We ran DD-RSH-CAM on a molybdenum atom occupying an aluminum lattice site (MoAl) in ordered In₀.₂₅Al₀.₇₅P (P4̄3m, No. 215) (an ordered alloy) (remark: less sure for a partly filled d or f shell) and found that its (1+/0) level relative to the valence band maximum is 1.24 eV, its donor ionization energy (1+/0) is 1.31 eV, its acceptor ionization energy (0/1−) is 2.01 eV and its (0/1−) level's depth below the conduction band minimum is 0.54 eV. When one silver atom replacing a host atom 3.4 Å beneath the (100) face of ferromagnetic nickel is calculated with rev-vdW-DF2 (remark: this method missed its lab check on pure metals), the substitution energy ΔE_sub (Ag source: solid Ag, Ni sink: bulk ferromagnetic Ni) is 1.10 eV and the impurity segregation energy, E(this site) − E(same site type 5.2 Å deep) is 0.00 eV. We ran r2SCAN+rVV10 on rev-vdW-DF2 geometries on an ordered monolayer of the carboxylic acid C9H18O2 (R-COOH → RCOO* + ½ H2, R = octyl) on bare (001) facet of the β polymorph of Mo₂N (5.54 molecules per nm², 1 per cell) (remark: this kind of calculation missed its lab check; r2SCAN+rVV10's magnetism here may be an artefact; such changes were mostly too negative) and found that its WF shift vs. uncoated substrate is -0.90 eV. We ran RPBE//r2SCAN+rVV10 on the removal of one surface atom as SnBr4(g) on Br-substituted hydroxylated rutile SnO₂(110) (4.7 terminal and 4.7 bridge-bonded OH per nm², 7.0 OH per nm² replaced by Br) (1.29 nm² cell) (remark: not checked against measurements; an upper bound; sensitive to the slab's thickness) and found that its removal energy of the most easily removed site found, with surface species providing any ligands is 0.44 eV. When W on Al's site in Ga7AlAs8 (F-43m) (an ordered alloy) is calculated with DD-RSH-CAM, the ZPL position for hole capture by a center of charge 0 is 0.95 eV, the lattice reorganization energy λ (h⁺ capture, initial q = 0) is 0.18 eV, the average phonon energy for hole capture in charge state 0 is 22 meV, the lower limit of the Huang-Rhys parameter for hole capture at q = 0 is 8.3, the classical NMP hole-capture barrier (initial charge state 0) is 0.83 eV and the vertical emission energy for radiative hole capture by the 0 state is 0.77 eV. We ran DFT (r2SCAN) on a lanthanum atom occupying a hafnium lattice site adjacent to a fluorine interstitial (La_Hf–Fᵢ) in monoclinic hafnium oxide (charge -2) (remark: such values missed their lab check) and found that its initial-state O 1s core-level shift ΔE_B with respect to the perfect crystal for the atom at 3.0 Å from the defect centre is -0.41 eV, its initial-state O 1s core-level shift ΔE_B with respect to the perfect crystal for the atom at 3.1 Å from the defect centre is -0.60 eV, its initial-state O 1s core-level shift ΔE_B with respect to the perfect crystal for the atom at 3.3 Å from the defect centre is -0.47 eV, its initial-state O 1s core-level shift ΔE_B with respect to the perfect crystal for the atom at 3.4 Å from the defect centre is -0.55 eV, its O 1s binding energy shift from the defect-free crystal in the initial-state approximation, for one atom 3.6 Å from the defect centre (lower value of 2 site types at this distance) is -0.61 eV and its O 1s BE shift vs. defect-free bulk in the initial-state approximation (single atom 3.6 Å from the defect centre, higher-valued of 2 environments at this distance) is -0.55 eV. We ran hybrid DFT (HSE06) on near-interface V_O, monoclinic HfO₂(001) on amorphous SiO₂ (5.9 Å into the monoclinic HfO2 from interface 2, total charge +1, reaction: H in the O vacancy → the vacancy + H on a nearby anion) (remark: one path at one site in one model; not checked against measurements) and found that its barrier for the forward reaction is 3.23 eV. When the wet-etch step in which aqueous OH⁻ breaks the In-O bond of the In₂O₃ cluster model In(OH)₂(H₂O)-OIn(OH)₂(H₂O) (3 further explicit waters, etchant at 1 mol/L, hydrolysis) is calculated with r2SCAN-D4/SMD//B3LYP-D4 (remark: this method missed its lab check; the change with temperature is unreliable; the metal has fewer neighbors than in many solids, so may react far more easily than its film; the metal may hold too few waters; ωB97M-V's barriers on metals are below measured ones; forms with a further bridge, which can be much lower, were left out), the lg(k/s⁻¹) per bond from Eyring theory at 80 °C and c(etchant) = 1 mol/L is 8.2. We ran TASK on r2SCAN geometries on the P-4m2 phase of InAlP₂ with silicon substituted for 3.12% of its aluminum atoms (3.4×10²⁰ dopants per cm³) (ordered alloy, periodic array of neutral dopants, at the undoped r2SCAN lattice, no spin-orbit coupling) (remark: not checked against measurements) and found that its undoped-host energy of the Γ–Z conduction valley 0.21 of the way from Γ toward Z, measured from the CBM is 0.109 eV, its doping-induced change in the energy of the electron valley at 0.21 along the Γ→Z line above the conduction band edge is -0.023 eV, its E_C,R − E_CBM (undoped host) is 0.103 eV and its change on doping in the energy of the conduction valley at R relative to the band edge is 0.040 eV. We ran DFT (PBEsol) on wurtzite-type AlN with strontium substituted on 12.5% and hafnium on 12.5% of the cation sites (stress-free, one quasi-random Al36Sr6Hf6N48 cell, lowest unconstrained path found for polarization reversal in 48 formula units) (remark: not checked against measurements) and found that its polarization reversal barrier is 48.8 meV per formula unit. We ran rev-vdW-DF2 on r2SCAN+rVV10 geometries on the reaction Si-O + HBr → Si-Br + H-O of one molecule with one Si-O bond in Hf₂Si₂O₅N₂ in non-crystalline form (at one 1.67 Å bond picked as typical, with the attacked Si bonded to 2 O and 2 N, and the leaving O to 2 Si at an angle of 129° to the bond) (remark: barely checked against measurements; a learned potential made the glass; other bonds change too; probably about 0.2 eV too low, to judge by coupled cluster on molecules; the search is unsure in glasses with a metal; the highest of 2 saddles; includes the molecule's move from another atom, where it may react more easily) and found that its activation energy relative to the molecule's lowest-energy state next to the bond is 0.16 eV. We ran RPBE//r2SCAN+rVV10 on the etch step (*GeH)(*Si)2Si(OH) + H2O(g) + H2O(g) → (*GeH)(*Si)Si(OH)2 + *SiH + H2O(g) (H2O breaking the Si-Si back bond, with a second H2O as the proton's relay) on Si0.5Ge0.5(100), with OH on each dimer's Si and H on its Ge, on alternate sides of the row (at the Si that starts bonded to O at 1.66, Si at 2.35, Si at 2.36 and Ge at 2.47 Å, whose 2.36 Å bond breaks, 1.22 nm² cell) (remark: r2SCAN+rVV10 missed its lab check on barriers; one random arrangement of the alloy) and found that its E_a (from the adsorbed state) is 2.10 eV, its transition-state energy relative to the separated reactants is 1.53 eV and its E_a,rev (from adsorbed products) is 1.76 eV. When the reaction O-SiHMe(OEt)* + O3 → O-SiH(OEt)(OOOMe)* (oxidant's insertion; following O-H* + SiHMe(OEt)2 → O-SiHMe(OEt)* + EtOH; the grafted Si is bonded to one O of the surface) on α-cristobalite SiO₂(101) with single silanols (one OH per surface Si) at 4.9 per nm² (1.63 nm² cell) is calculated with transition-state theory on rev-vdW-DF2//r2SCAN+rVV10 (remark: not checked against measurements; a lower path may exist; one determinant describes ozone poorly), the decadic logarithm of the rate per available site in 1/s, from the gas phase over the barrier, at 1 Torr and 100 °C is -6.9, the decadic logarithm of the rate per available site in 1/s, from the gas phase over the barrier, at 1 Torr and 200 °C is -5.0, the decadic logarithm of the rate per available site in 1/s, from the gas phase over the barrier, at 1 Torr and 300 °C is -3.8, the decadic logarithm of the rate per available site in 1/s, from the gas phase over the barrier, at 1 Torr and 400 °C is -2.9, the log10[k(100 °C)/s⁻¹], starting from the adsorbed state is 0.6 and the log10[k(200 °C)/s⁻¹], starting from the adsorbed state is 2.9. We ran rev-vdW-DF2 on an ordered monolayer of the alcohol C8H18O (R-OH → RO* + H*, R = octyl, H* on a surface anion) on bare (010) facet of the β polymorph of Ga₂O₃ (2.91 molecules per nm², 2 per cell) (remark: not checked against measurements; the uncoated surface has a lower, rebuilt form; includes a rearrangement of the surface) and found that its per-molecule reaction energy ΔE_r (from the uncoated surface and gaseous reactant, ΔE_r < 0 favorable) is -2.49 eV and its area-normalized reaction energy with respect to the uncoated substrate and the vapor (negative values favorable) is -7.2 eV/nm². We ran RPBE at r2SCAN's lattice on N on O's site next to a vacancy of Al in α-Al2O3 (R-3c) (charge -1, C1 symmetry) and found that its d(N–O) at the defect is 1.446 Å. We ran TASK on r2SCAN geometries on In₂O₃:I (Ia-3, [I] = 9.5×10²⁰ cm⁻³, 2.08% of O sites) (periodic array of neutral dopants, at the undoped r2SCAN lattice, no spin-orbit coupling) (remark: the same calculation in HSE06 missed its lab check) and found that its E_F − E_VBM is 3.777 eV, its blue shift of the absorption edge is 1.123 eV, its m*_opt (electrons) is 0.399 m_0 and its plasma energy E_p without background dielectric screening is 1.82 eV. We ran PBEsol on HSE06 geometries on a chlorine atom occupying a carbon lattice site adjacent to a fluorine interstitial (Cl_C–Fᵢ) in 4H-silicon carbide (4H polytype, charge +1, spin 1/2, on the hexagonal site of C, about C1 symmetry, nucleus: Si with 4 C at 1.87 to 1.90 Å, 3.15 Å from the atom with the most spin) (remark: the isotropic part lacks core polarization) and found that its Fermi-contact hyperfine coupling a for silicon-29 is -28.0 MHz and its anisotropic part b of the silicon-29 hyperfine interaction (where A∥ = a + 2b) is -1.14 MHz. When the reaction HfHCl2* → HfCl2* + H* on Hf/N-terminated HfN(100) is calculated with harmonic transition-state theory on r2SCAN+rVV10//rev-vdW-DF2 (remark: the same calculation in rev-vdW-DF2 missed its lab check on barriers), the log10 k_fwd (s⁻¹) at 200 °C is 5.3, the log10 k_fwd (s⁻¹) at 300 °C is 6.7, the log10 k_fwd (s⁻¹) at 400 °C is 7.7 and the log10 of the site-normalized backward rate constant in s⁻¹ at unit coverages, 300 °C is 8.8. When C₂H₅ adsorbed on the Mo(110) surface precovered with 2.9 × 10^14 (CH₃)₃CN/cm² (1.75 nm² cell) is calculated with optB88-vdW//rev-vdW-DF2 (remark: the same calculation in rev-vdW-DF2 missed its lab check on clean surfaces; the clean surface's cell may differ in width), the adsorption energy difference from the bare surface (positive if weaker) is 0.27 eV. We ran G0W0@r2SCAN + r2SCAN relaxation energies on an antimony atom occupying a zinc lattice site (SbZn) in ordered ZnSe₀.₂₅S₀.₇₅ (P4̄3m, No. 215) (an ordered alloy) (remark: the host's gap may be too narrow; not converged with the cell's size; not checked against measurements) and found that its (2+/1+) level relative to the valence band maximum is 0.52 eV, its (1+/0) level relative to the valence band maximum is 2.37 eV and its acceptor ionization energy (0/1−) is 2.90 eV. When an additional cobalt atom in the amorphous Hf₂Si₂O₅N₂ matrix (charge +2, mean over cells) is calculated with DFT (r2SCAN) (remark: not checked against measurements; a learned potential made the glass), the barrier for 10 Å migration out of its deepest site is 2.32 eV. We ran PBEsol at r2SCAN's lattice on a hydrogen interstitial adjacent to a hydrogen interstitial (Hᵢ–Hᵢ) in romarchite (tin monoxide) (charge 0, C4v symmetry, local vibrational mode: the 3rd highest of 3, mainly a rattling of the whole H2 molecule, 2-fold degenerate) and found that its harmonic wavenumber is 554 cm⁻¹. When a Cl atom (in Cl3Hf; bonded to Hf, and to 3 Ta of the surface; one of 2 alike) of the adsorbed product of the step HfCl4 → HfCl3* + Cl* on bare Ta(110) (coverage 0.81 per nm²) is calculated with RPBE ΔSCF on r2SCAN+rVV10 geometries (remark: its lab check passed, but had no case like this; the product may have lower forms), the binding energy of the Cl 2p3/2 photoemission line (zero at the Fermi level, calibrated using one measured line) is 200.27 eV. When a boron atom occupying a tellurium lattice site (BTe) in ordered Mg₀.₇₅Cd₀.₂₅Te (P4̄3m, No. 215) (an ordered alloy) is calculated with r2SCAN+rVV10 with HSE06 band edges (remark: a further charge may be stable), the lower limit of the stable charge states is -2 e. When an O vacancy near the interface of SiO2 on GaN(1-100) (3.9 Å into the amorphous SiO2 from interface 1, at a site bonded to 2 Si) is calculated with DFT (r2SCAN) (remark: one site in one model; one charge is only metastable; the same calculation in HSE06 missed its lab check), the Fermi level position above the GaN VBM where the stable charge state changes between +1 and 0 is -0.09 eV. We ran RPBE on a single Al adatom at a close-packed step of Pt(100) (remark: the same calculation in r2SCAN+rVV10 missed its lab check on metal adatoms) and found that its adatom binding energy at the foot of the step, relative to the free atom (negative if bound) is -5.469 eV. When a Zn atom (bonded to 4 O at 1.99 to 2.05 Å) in non-crystalline In–Ga–Zn oxide with [In]:[Ga]:[Zn] = 2:1:3 (defect-free, quenched sample 5) is calculated with HSE06 on r2SCAN geometries (remark: such values missed their lab check; a learned potential made the glass), the ⁶⁷Zn quadrupole coupling C_Q (eQV_zz/h) is 17.4 MHz. We ran B3LYP-D4/C-PCM on hydrolytic cleavage of the silicon–oxygen bond of the SiO₂ model compound Si(OH)₃-OSi(OH)₂F by H₃O⁺ in aqueous acid (3 further explicit waters, etchant at 1 mol/L, associative path) (remark: this method missed its lab check; a structure keeps a stray imaginary mode; probably too high, as the hydronium must stay beside the bond) and found that its ΔG at 25 °C from the lower to the upper of the two points defining the ωB97M-V barrier is 98.4 kJ mol⁻¹. When the reaction Ni(C2H4)Cl* → NiCl* + C2H4* on Al-terminated Ni2Al3(10-11) is calculated with harmonic transition-state theory on optB88-vdW//rev-vdW-DF2 (remark: the same calculation in rev-vdW-DF2 missed its lab check on barriers; a bond is so stretched that an adsorbate may be little more than its pieces; the barrier may be too low, as DFT didn't follow the whole path), the log10 k_fwd (s⁻¹) at 200 °C is 5.5, the log10 k_fwd (s⁻¹) at 300 °C is 6.8 and the log10 k_fwd (s⁻¹) at 400 °C is 7.7. When the transition state of the gas-phase protolysis Rh(CH2CHCHCH2)Cp + PH3 → Rh(CH2CHCHCH2)(PH2) + CpH (singlet path) is calculated with ωB97X-D3(BJ), the distance between the H and C atoms of the bond being made is 1.37 Å and the Mayer bond order of the developing hydrogen–carbon bond is 0.46. We ran RPBE + harmonic transition-state theory on rescaled rev-vdW-DF2 geometries and vibrations on F out-diffusion at the Ru(101̄0) surface (1.4 F atoms/nm², from its most stable site 2.15 to 4.3 Å deep to that up to 2.15 Å deep) (remark: not checked against measurements) and found that its decadic logarithm of the 200 °C rate coefficient in s⁻¹ is 4.0, its decadic logarithm of the 300 °C rate coefficient in s⁻¹ is 5.5 and its decadic logarithm of the 400 °C rate coefficient in s⁻¹ is 6.6. We ran BEEF-vdW on rev-vdW-DF2 geometries on an ordered monolayer of the alcohol C12H26O (R-OH → RO* + H*, R = dodecyl, H* on a surface anion) on bare (101̄0) surface of AlN (2.59 molecules per nm², 2 per cell) (remark: this kind of calculation missed its lab check; such changes were mostly too negative) and found that its surface-dipole contribution to the work function change on coating (vacuum-level step, no band bending) is -0.16 eV.